First-principles data

Formula & System & Theory & Remark & Magnitude of the vacuum-level offset between the two faces [eV] \\
\hline
free-standing ZrO$_2$ slab (parent phase: monoclinic P21/c, orientation: (111), cation layers: 5) & with 3 HCl taken up on each face per 49 Å² cell & PBEsol on r2SCAN+rVV10 geometries & not checked against measurements; sensitive to the arrangement of H & 0.00 \\
free-standing HfO$_2$ slab (parent phase: monoclinic P21/c, orientation: (110), cation layers: 8) & with 1 × (O replaced by NH) on each face per 38 Å² cell & r2SCAN on r2SCAN+rVV10 geometries & not checked against measurements; sensitive to the arrangement of H & 0.00 \\